Calculated properties

r2SCAN run on cubic Sc₂O₃ (space group Ia-3), substitutional Mn impurity at the Sc site (Mn_Sc), on the 8a site with 6 O neighbours at a mean 2.12 Å finished: Bader charge on Mn for defect charge state q = +1 = 2.01 e, Bader charge on Mn for defect charge state q = 0 = 1.82 e, Bader charge on Mn for defect charge state q = -1 = 1.52 e